Formula	System	Method	Remark	Contribution of the assigned motion to the band [%]
α-cristobalite SiO2(101) with 4.9 Si-CH3 per nm²	band of the Si-C stretch of CH3 bonded to Si (mixed with the motion of the slab's own bonds; 8 modes per cell), 1.6 nm² cell	r²SCAN+rVV10	less sure, as it couples to atoms that were held	74